DFT results

crystal, symmetry, case, theory, remark, result, experiment
Pd6YSb, "P4/mmm, No. 123", "indium at the antimony position (InSb), 1 in 4", r2SCAN meta-GGA, -, lattice parameter a 5.712 angstrom; c-axis lattice parameter 4.090 angstrom; average bond length at the dopant site (12 nearest neighbors) 2.862 angstrom; atomic volume change ΔΩ/Ω0 -0.108 %, -
BiIn3Se, "P21/m, No. 11", -, DFT (PBEsol), -, lattice parameter a 6.789 angstrom; length of lattice vector b 4.427 angstrom; c-axis lattice parameter 10.09 angstrom; density 7.243 g/cm3; mean nearest-neighbour distance 2.856 angstrom; β (conventional cell) 107.0 degrees, -
Al3Ga2Sb5, "I-4m2, No. 119", -, r2SCAN meta-GGA, -, lattice parameter a 4.360 angstrom; c-axis lattice parameter 30.74 angstrom, -
PtSrBa, "F-43m, No. 216", "aluminum at the platinum position (AlPt), 1 in 8", r2SCAN meta-GGA, -, lattice parameter a 7.601 angstrom; average bond length at the dopant site (8 nearest neighbors) 3.388 angstrom; atomic volume change ΔΩ/Ω0 2.886 %, -
palmierite-type Nb2Ba3O8, "R-3m, No. 166", "erbium at the niobium position (ErNb), 1 in 4", DFT (PBEsol), -, lattice parameter a 6.035 angstrom; c-axis lattice parameter 21.31 angstrom; average bond length at the dopant site (4 nearest neighbors) 1.996 angstrom; atomic volume change ΔΩ/Ω0 1.509 %, -
CuLa2O4, "Cmce, No. 64", "barium at the lanthanum position (BaLa), 1 in 8", r2SCAN meta-GGA, -, lattice parameter a 5.326 angstrom; length of lattice vector b 13.32 angstrom; c-axis lattice parameter 5.378 angstrom; average bond length at the dopant site (8 nearest neighbors) 2.771 angstrom; atomic volume change ΔΩ/Ω0 0.079 %, -
K5LiSb2, R-3m, "Mg substituting for Li, 1 in 4", r2SCAN meta-GGA, -, lattice parameter a 6.029 angstrom; c-axis lattice parameter 29.39 angstrom; average bond length at the dopant site (2 nearest neighbors) 2.701 angstrom; atomic volume change ΔΩ/Ω0 1.818 %, -
TbAu2Si2, I4/mmm, -, DFT (PBEsol), -, lattice parameter a 4.239 angstrom; c-axis lattice parameter 10.07 angstrom; density 11.18 g/cm3; mean nearest-neighbour distance 2.566 angstrom; smallest interatomic separation 2.284 angstrom, "a = 4.23, c = 10.16 Å (ThCr2Si2 type, X-ray powder diffraction)"
TiHfSe3Te, "P21/m, No. 11", "indium at the titanium position (InTi), 1 in 4", r2SCAN+D3(BJ), -, lattice parameter a 6.527 angstrom; length of lattice vector b 3.753 angstrom; c-axis lattice parameter 12.41 angstrom; average bond length at the dopant site (6 nearest neighbors) 2.726 angstrom; atomic volume change ΔΩ/Ω0 1.609 %, -
Au4FBr3, "Cmm2, No. 35", -, r2SCAN+D3(BJ), -, lattice parameter a 5.839 angstrom; length of lattice vector b 6.021 angstrom; c-axis lattice parameter 11.14 angstrom, -
RhSn2, Fm-3m, -, r2SCAN meta-GGA, -, lattice parameter a 6.346 angstrom, -
MgSrS2O8, "R-3, No. 148", -, HSE06 hybrid DFT, -, lattice parameter a 4.808 angstrom; c-axis lattice parameter 21.58 angstrom, -
Ba2HfMoO6, Fm-3m, -, r2SCAN meta-GGA, -, lattice parameter a 8.243 angstrom, -
Pb3Y, "Pm-3m, No. 221", "calcium at the yttrium position (CaY), 25% Ca", r2SCAN meta-GGA, -, lattice parameter a 4.876 angstrom; average bond length at the dopant site (12 nearest neighbors) 3.468 angstrom; atomic volume change ΔΩ/Ω0 0.936 %, -
SnLu2Cl2, "P-3m1, No. 164", -, r2SCAN+D3(BJ), -, lattice parameter a 4.103 angstrom; c-axis lattice parameter 9.151 angstrom; density 6.715 g/cm3; mean nearest-neighbour distance 2.815 angstrom; mean layer spacing 9.151 angstrom, -
La3Ir2, R-3, "Ba substituting for La (14-fold site), 1 in 18", r2SCAN meta-GGA, -, lattice parameter a 8.930 angstrom; c-axis lattice parameter 17.54 angstrom; average bond length at the dopant site (14 nearest neighbors) 3.397 angstrom; atomic volume change ΔΩ/Ω0 0.543 %, -
Sn4Cu2Pd, "R-3m, No. 166", -, r2SCAN meta-GGA, -, lattice parameter a 4.280 angstrom; c-axis lattice parameter 27.05 angstrom; density 8.224 g/cm3; mean nearest-neighbour distance 2.676 angstrom; smallest interatomic separation 2.628 angstrom, -
CoCu2GeS4, "I-42m, No. 121", "gallium at the germanium position (GaGe), 1 in 4", r2SCAN meta-GGA, not the ground state, lattice parameter a 5.239 angstrom; c-axis lattice parameter 10.56 angstrom; average bond length at the dopant site (4 nearest neighbors) 2.288 angstrom; atomic volume change ΔΩ/Ω0 -0.132 %, -
Mn3Nb2Ta, "P4/mmm, No. 123", -, r2SCAN meta-GGA, -, lattice parameter a 3.049 angstrom; c-axis lattice parameter 9.152 angstrom; density 10.37 g/cm3; mean nearest-neighbour distance 2.640 angstrom; smallest interatomic separation 2.638 angstrom, -
GaIn6P7, "R3, No. 146", -, r2SCAN meta-GGA, -, lattice parameter a 10.92 angstrom; c-axis lattice parameter 10.12 angstrom, -
Au3Ni, "P4/mmm, No. 123", "copper at the gold position (CuAu) (next to 12 Au), 1 in 24", r2SCAN meta-GGA, -, lattice parameter a 2.911 angstrom; c-axis lattice parameter 7.346 angstrom; average bond length at the dopant site (12 nearest neighbors) 2.862 angstrom; atomic volume change ΔΩ/Ω0 -1.037 %, -
GdCd2, P6/mmm, "Lu substituting for Gd, 25% Lu", DFT (PBEsol), -, lattice parameter a 4.900 angstrom; c-axis lattice parameter 3.359 angstrom; average bond length at the dopant site (14 nearest neighbors) 3.292 angstrom; atomic volume change ΔΩ/Ω0 -1.212 %, -
BaAuAgGe2, I-4m2, -, r2SCAN meta-GGA, -, lattice parameter a 4.628 angstrom; c-axis lattice parameter 10.66 angstrom, -
Al3PAsSb, "P1, No. 1", "titanium at the aluminum position (TiAl) (site 6 of 6), 1 in 24", r2SCAN meta-GGA, -, lattice parameter a 4.065 angstrom; length of lattice vector b 7.120 angstrom; c-axis lattice parameter 10.83 angstrom; average bond length at the dopant site (4 nearest neighbors) 2.608 angstrom; atomic volume change ΔΩ/Ω0 0.303 %, -